Calculated properties

## SbScO3 (R3m)
DFT-r2SCAN results
conduction-band effective mass: 0.61 mₑ

## monoclinic Cu₂SiS₃, under 10 GPa
DFT-r2SCAN results
conduction-band effective mass: 0.48 mₑ

## K₃SbO₄ (P4̄3n, #218), -4.5% biaxial strain parallel to (001)
BLYP+D3 results
conduction-band effective mass: 0.49 mₑ

## Cu2GaAlO4 (P-3m1), +1.6% biaxial strain in the (0001) plane
optB88-vdW results
conduction-band effective mass: 0.53 mₑ

## Mg2MoO5 (Cmcm)
GLLB-SC results
conduction-band effective mass: 1.65 mₑ

## PF₃ (trifluorophosphine) (Ama2, #40)
r2SCAN+D3(BJ) results
conduction-band effective mass: 2.01 mₑ

## CsSrBi (P4/nmm, #129), under 3 GPa
DFT (LDA) results
conduction-band effective mass: 0.16 mₑ

## SrGaBO4 (Pnma)
TASK results
conduction-band effective mass: 0.47 mₑ

## CaZnO₂ (Pmmn, #59)
mBJ results
conduction-band effective mass: 0.42 mₑ

## LuHfNO₂ (Imma, #74)
vdW-DF-C09 results
conduction-band effective mass: 0.35 mₑ

## KSnAs (P6₃mc, #186)
DFT (LDA) results
conduction-band effective mass: 0.09 mₑ

## AlInS₃ (R3m, #160)
r2SCAN+D3(BJ) results
conduction-band effective mass: 0.25 mₑ

## Ge₆SnSe₈ (R3̄, #148)
vdW-DF results
conduction-band effective mass: 0.79 mₑ

## Pb3Cd2S5 (I4/mmm), -0.75% biaxial strain in the (100) plane
DFT-HSE06 results
conduction-band effective mass: 0.23 mₑ

## ZrGeO₄ (zirconium germanate) (I4₁/a, #88), applied [100]–[001] shear of +4.5%
DFT-HSE06 results
remark: doubtful
conduction-band effective mass: 0.99 mₑ

## Mg₄Sn₃GeAs₈ (P1, #1), under uniaxial strain of +2% in the [001] direction, other dimensions fixed
mBEEF results
conduction-band effective mass: 0.10 mₑ

## Li₂CdSiTe₄ (I4̄2m, #121)
DFT (LDA) results
remark: doubtful
conduction-band effective mass: 0.15 mₑ

## CuGaSi₂O₆ (R3, #146), under 20 GPa
DFT-HSE06 results
conduction-band effective mass: 0.40 mₑ

## MgZn₅S₆ (C222, #21), -3% strain applied along the [001] axis
AM05 results
conduction-band effective mass: 0.18 mₑ

## RbKS (Pnma, #62)
SCAN results
conduction-band effective mass: 0.32 mₑ

## Sn2ZnSSe2 (Cmc21)
DFT-PBEsol results
remark: doubtful
conduction-band effective mass: 0.22 mₑ

## C₃H₁₂AlN (R3m, #160)
DFT (LDA) results
conduction-band effective mass: 1.40 mₑ

## Sr2YTaO6 (P21/c), at 4 GPa
DFT-PBEsol results
conduction-band effective mass: 0.74 mₑ

## K2SI3Br3 (Fmm2)
DFT-HSE06 results
conduction-band effective mass: 0.30 mₑ